First-principles data

1. model SiOCH: methylated a-SiO2, 2.8 Si-CH3 nm⁻², 1.4 OH nm⁻², inhibitor layer of benzoic acid (bound by PhCOOH + OH* → C7H5O2* + H2O), cell footprint 1.45 nm²: r2SCAN+rVV10 (remark: this method missed its lab check on layers' densities and losses; another form might fill its gaps; one patch of a glass that a learned potential made; the slab may have a lower form; this layer may not form) differential reaction energy per molecule between coverages of 0 and 0.7 nm⁻² -0.11 eV, differential reaction energy per molecule between coverages of 0.7 and 1.4 nm⁻² 0.99 eV